Simulation summary

According to HSE, Li2BeSnSe4 (space group I-4, tetragonal) (at 0.5 GPa) has a computed Eg of 2.91 eV.